formula; space group; case; theory; remark; E_surf [J/m²]
K2CaSn2S4(100) slab; C2/m, No. 12; 6.5 Å film; PET-OMAD-S (machine-learned potential); -; 0.3
ScTiCu4Al2(110) slab; I4_1/amd, No. 141; 8.6 Å film; HSE06; doubtful: it includes the strain energy of another functional's geometry; 1.8